Simulation summary

[r2SCAN+rVV10//rev-vdW-DF2] HCOOH* + O* -> HCOO* + OH* on Mo (110) (remark: the same calculation in rev-vdW-DF2 missed its lab check): Ea relative to separately adsorbed reactants = 0.23 eV